compound	symmetry	system	method	remark	result
bare α-Al2O3(0001)	-	reaction Ta(NtBu)(NEt2)3 → Ta(NtBu)(NEt2)2* + NEt2* (dissociative adsorption), 1.37 nm² cell	r2SCAN+rVV10	this method missed its lab check on barriers	transition-state energy above the adsorbed reactants 0.67 eV; ΔE_TS (vs. separated reactants) -3.53 eV; reverse activation energy 0.08 eV
Si	Fd-3m	Ta substituting for Si at the vacancy-type Frank partial dislocation, Burgers vector 1/3⟨111⟩, line along ⟨110⟩, fault plane (111), core structure: 5/7 ring, with every atom fourfold, one defect per 15.4 Å of line	r2SCAN meta-GGA	-	Ta nearest-neighbour distance at the dislocation core (q = 0) 2.46 Å; Loewdin partial charge of the tantalum atom at the dislocation core, for overall defect charge 0 0.47 e; Hirshfeld-projected atomic moment of tantalum at the dislocation core for defect charge 0 0.59 Bohr magnetons; lowest-energy site to core center distance (q = 0) 1.5 Å; excess Voronoi cell volume in the defect-free core at its preferred segregation site (charge state 0) 5.8 %
splitting of surface-bound SiH₂I₂ into adsorbed SiHI₂ and one hydrogen adatom on the silicon-terminated (112) face of tetragonal WSi₂ precovered with 8.0 chlorine atoms per square nanometer	-	1.24 nm² cell	harmonic transition-state theory on optB88-vdW//rev-vdW-DF2	the same calculation in rev-vdW-DF2 missed its lab check on clean surfaces' barriers; the surface itself rearranges; the layer rearranges into a lower form than its reference; the layer has a lower arrangement that the search missed; counts from the reactant's rearranged layer; the top may be too high, as its layer is in a higher form than the reactant's; may include a further rebuilding of the surface; no saddle was found on the path	lg(k_fwd/s⁻¹) at 200 °C -0.5; lg(k_fwd/s⁻¹) at 300 °C 2.1; lg(k_fwd/s⁻¹) at 400 °C 3.9
reaction Co(tmeda)Cl2(g) + 2 HCOOH(g) → Co(s) + CH3N(CH3)CHCHN(CH3)CH3(g) + 2 CO2(g) + 2 H2(g) + 2 HCl(g)	-	tmeda: tetramethylethylenediamine	ωB97M(2) with measured sublimation enthalpies	the same calculation in ωB97M-V missed its lab check	heat of reaction at 298 K (ΔH) 2.32 eV
GaAs(100)-(2×2), ending in As dimers with one H each	-	Si atom (in C5H16NSi, which has no bond to the surface; bonded to 3 C and N) of reacted SiMe3(NMe2) (turned into C5H16NSi (with H from the slab, with no bond to the surface)), coverage 0.78 per nm²	PBEsol ΔSCF on r2SCAN+rVV10 geometries	not checked against measurements; other products may be lower	Si 2p3/2 BE shift relative to gas-phase TMSDMA (Si bonded to N and 3 C) 1.11 eV
W on Zn's site with added H near the interface of amorphous Al2O3 on amorphous InGaZn4O7	-	0.0 Å into the amorphous Al2O3 from interface 1	HISS	one site in one model; the glass itself may hold the carrier; the passivant doesn't stay bonded at the defect; includes a wider rearrangement of the stack; its depth differs with its charge; the same calculation in HSE06 missed its lab check	(+3/+2) charge transition level above the VBM of amorphous InGaZn₄O₇ 3.38 eV
alpha-quartz SiO₂	P3₂21	Bi dopant on a Si site, charge 0, spin 1/2, about C1 symmetry, nucleus: Si with 4 O at 1.60 to 1.62 Å, 4.27 Å from the atom with the most spin	DD-PBE0 on HSE06 geometries	the isotropic part lacks core polarization	isotropic HFCC of ²⁹Si -11.5 MHz; b(²⁹Si) (A∥ = a + 2b) -1.34 MHz
amorphous 1:1:4 indium-gallium-zinc oxide	-	Zn atom (neighbours O at 1.87, 1.88 and 1.88 Å; nearest metal Zn at 2.99 Å; 2.47 Å from the defect) at an O vacancy (charge +2; the missing O was bonded to 4 Zn; nearest metals Zn at 1.9 Å, Zn at 2.0 Å, Zn at 2.2 Å, Zn at 2.5 Å and Zn at 3.4 Å)	LAK on r2SCAN geometries	such values missed their lab check; a learned potential made the glass; includes a lasting rearrangement of the glass	⁶⁷Zn quadrupolar coupling constant C_Q 56.3 MHz; EFG asymmetry parameter η 0.16
CH(ad) + O(ad) → C(ad) + OH(ad) on (100)-oriented Rh	-	-	optB88-vdW//rev-vdW-DF2	not checked against measurements	ΔE of reaction with adsorbates at infinite separation -0.20 eV
baddeleyite-type HfO₂	-	Be dopant on a Hf site, charge -1, spin 1/2, about C1 symmetry, nucleus: Hf with 7 O at 2.03 to 2.20 Å, 2.19 Å from the atom with the most spin	r2SCAN on HSE06 geometries	this charge is never the stable one	∫(ρ↑ − ρ↓) dV over the atom's Voronoi cell -0.012 electrons
the reaction CHNCH* → CHNC* + H* on Pt(111)	-	-	rev-vdW-DF2	-	r(C···H) of the scissile bond in the transition structure 1.49 Å; magnitude of the imaginary frequency at the transition state in the rigid-slab approximation 761 cm-1; Q_ads^TS (Bader, net) -0.14 e; zero-point vibrational energy correction to the forward reaction barrier -0.17 eV
step HCOOH* → HCOO* + H* on COD-precovered Ru(0001) (1.3 COD/nm²)	-	1.59 nm² cell, cod: 1,5-cyclooctadiene	optB88-vdW//rev-vdW-DF2	the same calculation in rev-vdW-DF2 missed its lab check on clean surfaces' barriers; the clean surface's cell may differ in width	coverage-induced shift of the transition-state energy from its clean-surface value, both relative to the gas phase -0.01 eV
GaP	-	Zr dopant on a Ga site, charge -1, spin 1, about Td symmetry, nucleus: P with 4 Ga at 2.35 to 2.36 Å, 9.74 Å from the atom with the most spin, mean of 12 alike	DD-PBE0 on HSE06 geometries	a mean over unlike nuclei or directions; the isotropic part lacks core polarization	³¹P isotropic hyperfine interaction a_iso 2.57 MHz; dipolar ³¹P hyperfine coupling T (A∥ = A_iso + 2T) 0.14 MHz
third intermediate in breaking the Si-O bond of the SiO₂ model cluster Si(OSiH₃)F₂-OSiH₃ with OH⁻ ions in water	-	6 further explicit waters, etchant at 1 mol/L, associative path; at this point: adduct	ωB97M-V/SMD//B3LYP-D4	-	Si–O(leaving group) Wiberg bond index 0.47; net atomic charge of the silicon centre from intrinsic atomic orbitals 1.87 e; leaving-oxygen IAO charge -0.96 e
bare (101) surface of anatase TiO₂	-	reaction NH3 → NH2* + H* (dissociative adsorption), 1.16 nm² cell	transition-state theory on rev-vdW-DF2//r2SCAN+rVV10	r2SCAN+rVV10 missed its lab check on barriers	log10(r/s⁻¹) per free site from the gas at 1 Torr and 300 °C 2.0; log10(r/s⁻¹) per free site from the gas at 1 Torr and 400 °C 2.0; log10 of the rate constant (s⁻¹) for reaction from the adsorbed state at 100 °C -2.9; log10 of the rate constant (s⁻¹) for reaction from the adsorbed state at 200 °C 0.2; log10 of the rate constant (s⁻¹) for reaction from the adsorbed state at 300 °C 2.3; log10 of the rate constant (s⁻¹) for reaction from the adsorbed state at 400 °C 3.7
amorphous In-Zn oxide (In:Zn = 5:1)	-	O atom (bonded to 3 In and 1 Zn; 2.69 Å from the defect) at two interstitial H from a split H2 (charge 0; as one H on metal and a hydroxyl; the metals nearest to either H are In at 1.8 Å, Zn at 2.3 Å, Zn at 2.4 Å, In at 2.8 Å and In at 2.8 Å)	r2SCAN meta-GGA	not checked against measurements; a learned potential made the glass; with the core hole its sign may differ	initial-state O 1s binding energy relative to the average for oxygen in the defect-free film -0.45 eV; O 1s BE shift (initial state only, same atom, defective minus pristine) -0.57 eV
bare SrO-terminated tetragonal SrTiO₃(001) after adsorption of 14.9 HCl per nm²	-	reaction HCl(g) → HCl(surface, split or whole), 1.21 nm² cell	RPBE//r2SCAN+rVV10	not checked against measurements; a lower structure may exist; a rebuilt layer, which a real surface needn't reach	average reaction energy from zero to this coverage -1.11 eV; average ΔE of reaction over the coverage range from 9.9 per nm² to the present coverage -0.46 eV
amorphous In-Zn-O with In:Zn = 2:1	-	O atom (bonded to 3 In and 1 Zn; 3.69 Å from the defect) at interstitial H (charge +1; as a hydroxyl; nearest metals In at 2.6 Å, In at 2.6 Å, In at 2.9 Å, In at 3.4 Å and In at 3.5 Å)	r2SCAN meta-GGA	not checked against measurements; a learned potential made the glass; without the cell's charged background, about 0.2 eV higher per unit of positive charge; with the core hole its sign may differ	initial-state O 1s binding energy relative to the average for oxygen in the defect-free film 0.25 eV; O 1s BE shift (initial state only, same atom, defective minus pristine) 0.22 eV
wurtzite GaN	P63mc	O on N's site next to interstitial H, net spin 1 μB at charge +1 and 0 μB at charge 0, in a metastable form at charge 0	r2SCAN meta-GGA	one charge is never the lowest (negative U); the pair isn't bound at some charges; one charge would lose its carrier to a band; from an extrapolated curve; such values missed their lab check	E_rel (q = 0, from the q = +1 geometry) 0.46 eV; Huang–Rhys factor in charge state 0, starting from the geometry of charge state +1 13
substitutional fluorine impurity (F_O) in amorphous InGaZnO₄ prepared by melt quenching at 270 K/ps	-	at an O site originally bonded to Ga at 1.82 Å, In at 2.14 Å, In at 2.32 Å	HISS	a learned potential made the glass; not checked against measurements; one site in one model	Fermi level, counted upwards from the conduction band minimum, at which the ion takes two electrons and parts into a neutral O vacancy and a distant ion (charge +1) 0.05 eV
monoclinic ZrO₂	-	Co dopant on a Zr site, charge 0, spin 5/2, about C1 symmetry, nucleus: O with 1 Co at 2.06 Å and 3 Zr at 2.13 to 2.24 Å, 2.06 Å from the atom with the most spin	DD-PBE0 on HSE06 geometries	-	¹⁷O hyperfine coupling (A_xx + A_yy + A_zz)/3 -10.7 MHz; ¹⁷O anisotropic HFCC A_aniso (A∥ = A_iso + 2A_aniso) -2.95 MHz; electric quadrupole interaction constant eQV_zz/h of O-17 -1.93 MHz; ∫(ρ↑ − ρ↓) dV over the atom's Voronoi cell 0.087 electrons
wurtzite AlN with Ca on 8.33% of the cation sites and Hf on 8.33% of the cation sites	-	(0001) film at -2% biaxial strain, one quasi-random Al40Ca4Hf4N48 cell, uniform polarization reversal through the layered hexagonal structure	DFT (PBEsol)	the same calculation in r2SCAN+rVV10 missed its lab check; real films switch at far lower fields	E_c (intrinsic, max. path slope, forward) 37.4 MV/cm; intrinsic E_c from the steepest slope of the path (backward) 35.7 MV/cm
monoclinic HfO₂, space group P21/c, anion-doped with nitrogen (3.12% of anion sites) and containing 1.56% compensating oxygen vacancies	-	clamped to the polar phase's (111) plane at +2% biaxial strain, in its own lowest orientation, Hf32O61N2 cell	HSE06 on r2SCAN+rVV10 geometries	not checked against measurements	film energy relative to the polar orthorhombic phase (Pca2_1) film -7.1 meV per formula unit
Sb diffusion along the Rh(111)/Al-terminated α-Al₂O₃(0001) coincidence interface	-	matched at 3:1 surface cells, rotated by 30°, Al2O3 strained by -2.2% and -2.2%	RPBE	the same calculation in r2SCAN missed its lab check; an idealized interface; the cell's two interfaces act on each other across the thin layer	Sb_Rh–V_Rh pair migration barrier along [-101] 1.72 eV; Sb_Rh–V_Rh pair migration barrier along [1-21] 1.72 eV
reaction Ir(EtCp)(chd)* + O* → Ir(chd)* + cyclo[C(CH2CH3)(O)CHCHCHCH]* on Ir(211) precovered with 7.7 O per nm²	-	1.82 nm² cell, chd: 1,3-cyclohexadiene	optB88-vdW//rev-vdW-DF2	the same calculation in rev-vdW-DF2 missed its lab check on clean surfaces' barriers; an adsorbate's ring lies on the surface, and has nearly left its metal; the path may rise further; only an estimate, as no saddle converged	activation energy relative to the separately adsorbed reactants 2.20 eV
amorphous 2:1:3 indium-gallium-zinc oxide	-	Zn atom (with a share of the trapped electrons; neighbours O at 1.89, 1.94 and 2.10 Å; nearest metal Zn at 2.44 Å; 2.51 Å from the defect) at interstitial H (charge -1; as a hydroxyl; nearest metals Zn at 2.5 Å, Ga at 2.7 Å, Zn at 2.7 Å, In at 2.9 Å and In at 2.9 Å)	HSE06 on r2SCAN geometries	such values missed their lab check; a learned potential made the glass; it may ionize in a larger cell; metals trap two of the electrons, and in HSE06 such forms are almost never as stable as charge +1; includes a lasting rearrangement of the glass	⁶⁷Zn quadrupolar coupling constant C_Q 22.1 MHz; EFG asymmetry parameter η 0.46
monoclinic (P21/c) ZrO2 with Y on 6.25% of the cation sites and W on 3.12% of the cation sites	-	stress-free, one quasi-random Zr29Y2WO64 cell	r2SCAN+rVV10	-	average dynamical charge of Y, Born (transverse) 3.99 e; average dynamical charge of Zr, Born (transverse) 5.31 e; average dynamical charge of W, Born (transverse) 6.73 e; average dynamical charge of O, Born (transverse) -2.64 e
amorphous In-Zn oxide (In:Zn = 1:3)	-	O atom (bonded to 2 In and 2 Zn; 2.90 Å from the defect) at an O vacancy holding one H (charge -1; as H on metal; the missing O was bonded to 1 In and 3 Zn; nearest metals In at 1.5 Å, Zn at 1.8 Å, Zn at 1.9 Å, Zn at 2.2 Å and In at 3.3 Å)	LAK on r2SCAN geometries	such values missed their lab check; a learned potential made the glass; it may ionize in a larger cell; metals trap two of the electrons, and in HSE06 such forms are almost never as stable as charge +1	¹⁷O quadrupole coupling constant (C_Q) 1.47 MHz
Ti substituting for Al at the Σ11 (113)[1-10] symmetric tilt grain boundary in L12 Al3Sc	-	0.9 solute atoms per nm²	DFT (PBEsol)	the functionals differ on the solute's moment	m_Ti, magnetic moment of the Ti solute 0.78 Bohr magnetons
monoclinic Ga₂O₃	-	W dopant on a Ga site, charge 0, spin 3/2, on the Ga site with 6 O at a mean 2.00 Å, about Cs symmetry, nucleus: Ga with 6 O at 1.92 to 2.08 Å, 3.1 Å from the atom with the most spin, mean of 2 alike	DD-PBE0 on HSE06 geometries	the isotropic part lacks core polarization	⁶⁹Ga isotropic hyperfine coupling 72.7 MHz; anisotropic part (A∥ − a_iso)/2 of the ⁶⁹Ga hyperfine interaction 0.88 MHz
ordered GeSe₀.₂₅S₀.₇₅	P-1	Ni interstitial, an ordered alloy, with the pure elements as reservoirs	rev-vdW-DF2 with HSE06 band edges	a lower state may be missing; not checked against measurements	defect formation energy E^f for a mid-gap Fermi level 0.56 eV; equilibrium charge state for a mid-gap Fermi level 0.00 e
wurtzite AlN	P63mc	Be on Al's site next to a vacancy of N, charge +1, spin 1/2, about Cs symmetry, nucleus: N with 4 Al at 1.85 to 1.91 Å, 1.85 Å from the atom with the most spin, mean of 2 alike	DD-PBE0 on HSE06 geometries	-	¹⁴N isotropic hyperfine coupling constant 5.64 MHz; ¹⁴N anisotropic hyperfine constant b (A∥ = a + 2b) 1.47 MHz; ¹⁴N quadrupole coupling constant e²qQ/h 0.49 MHz; ∫(ρ↑ − ρ↓) dV over the atom's Voronoi cell 0.027 electrons